MnRhF6 (space group R-3), fixed CoRhF6 cell by PBEsol+DMFT -> maximum dynamically screened moment of a d shell in the paramagnetic state 3.887 μ_B, largest instantaneous d-shell moment m_inst 3.934 μ_B